Calculated properties

Crystal; Space group; Case; Method; Remark; Result
Fe3AlGe; No. 166; -; PBEsol; -; volume per atom 13 Å³ per atom
Ni2Ag2In5Bi; P3m1; (11-20) surface, 4.5 Å film; HSE06; doubtful: it includes the strain energy of another functional's geometry; surface energy γ 0.5 J m-2
Pt2Si; No. 157; chromium dopant on a platinum site (Cr_Pt) (4-fold site), substituted fraction x = 1/18; HSE06; doubtful: it includes the strain energy of another functional's geometry; ΔE_sub 1.1 eV
Ti3Ir2NiAl3; No. 189; tin dopant on an aluminum site (Sn_Al), substituted fraction x = 1/9; HSE12s; -; near-Fermi-level density of states (DOS, window half-width ≈ 0.4 eV) 0.190 states/eV per atom
LuOF; No. 166; -; r2SCAN+rVV10; doubtful; conduction-band effective mass 0.42 m0
Au3Sn2; No. 43; -; PBEsol; -; volume per atom 21 Å³ per atom
ZrW2O8; P-3m1; -; rVV10; -; ΔH_f -2.6 eV per atom
CaMnRuSi2 (100) surface; No. 119; 7.9 Å thick film; BEEF-vdW; -; work function Φ 4.2 eV
Mg3PtGa3Ge2; P-62m; -; PET-OMat-S (machine-learned potential); -; "C44 20.53 GPa; ν (Hill average) 0.349"
Sn2GeBr6; No. 162; -; vdW-DF2; -; conduction-band effective mass 0.42 m0
MnNi3Ga; -; (110)-cut slab, about 8 Å thick, orientation given in the ordered crystal's axes, with platinum in place of the outermost nickel; HSE06; -; calculated electronic band gap 0.0 eV
Al4S4TeSe; No. 8; -; r2SCAN+D3(BJ); -; "orientationally averaged effective hole mass (harmonic average) 0.396 m0; Hill shear modulus 19.37 GPa; VRH Young's modulus 48.13 GPa; excess enthalpy over a mechanical mixture of C2/m Al2S2Se and C2/m Al2S2Te 4.693 meV per atom; ν (Hill average) 0.242"
BaCu2InS4; No. 121; -; r²SCAN; -; "unit cell dimension a 6.542 Å; lattice parameter c 8.330 Å; calculated density 4.727 g/cm^3; avg. NN distance r_NN 2.501 Å; average distance from S to its 3 nearest neighbors 2.429 Å"
Ti3Sn; No. 221; arsenic dopant on a tin site (As_Sn), substituted fraction x = 1/8; r2SCAN+D3(BJ)-ATM; -; ΔE_sub -0.8 eV
cubic perovskite BaNbO3; Pm-3m; Sb substituting for Nb, 1 in 7; PBEsol; -; near-Fermi-level density of states (DOS, window half-width ≈ 0.4 eV) 0.220 states/eV per atom
HfSe3; -; 2D slab; LDA; -; ionization potential 5.6 eV
BaCuCrAs2; No. 119; neutral chromium vacancy (V_Cr), 25-atom simulation cell; PBEsol+DMFT; -; "long-time d-shell moment in the paramagnet (maximum over sites) 2.643 μ_B; maximum instantaneous local moment of a d shell 3.163 μ_B"
Ca4Zr3TaN8; No. 166; phosphorus dopant on a nitrogen site (P_N) (next to 3 Ca and 3 Zr), substituted fraction x = 1/16; PBEsol; -; ΔE_sub 3.0 eV
CaIrGaAl; R3m; (11-20) surface, 12.8 Å film; HSE06; -; near-Fermi-level density of states (DOS, window half-width ≈ 0.2 eV) 0.334 states/eV per atom
Heusler NbCo2Ga; -; indium dopant on a gallium site (In_Ga), substituted fraction x = 1/8; r²SCAN; -; "unit cell dimension a 5.952 Å; average distance from the impurity site to the 8 nearest atoms 2.635 Å; per-atom volume change ΔV/V_0 1.441 %"
BaAuZn2Ge; No. 107; neutral barium vacancy (V_Ba), 25-atom simulation cell; PBEsol; -; near-Fermi-level density of states (DOS, window half-width ≈ 0.4 eV) 0.381 states/eV per atom
Al3AsSb2; No. 119; -; PET-OMAD-S (machine-learned potential); -; "Hill shear modulus 30.09 GPa; VRH Young's modulus 76.22 GPa; C11 100.5 GPa; C12 22.59 GPa; C13 40.84 GPa; C33 80.52 GPa"
In6Se3S5; No. 160; aluminum dopant on an indium site (Al_In) (next to 4 S), substituted fraction x = 1/12; r2SCAN+SOC; -; near-Fermi-level density of states (DOS, window half-width ≈ 0.4 eV) 0.215 states/eV per atom
Zn3Sb2; No. 2; sulfur dopant on an antimony site (S_Sb) (site 2 of 2), substituted fraction x = 1/12; r²SCAN; -; ΔE_sub -0.4 eV